DFT results

Compound, Symmetry, Theory, Bulk modulus [GPa]
PtSc6S4, Cmcm, r2SCAN, 102